Simulation summary

monoclinic HfO2(010) between TiN(001) electrodes, Hf atom (bonded to 6 O at 1.99 to 2.26 Å and 1 N at 2.69 Å; 2.7 Å into the monoclinic HfO2(010) from the electrode's outer plane) in a stack / r2SCAN ΔSCF (remark: atoms' shifts narrowly missed their lab check; one small model of the interface; the stack has a lower, rebuilt form; a final state screened by an electron from the metal, up to 1 eV under the poorly screened one; the oxide's binding energies are probably too high) / Hf 4f binding energy relative to gas-phase HfF4 (solid referenced to the Fermi level, gas to the vacuum level) -8.18 eV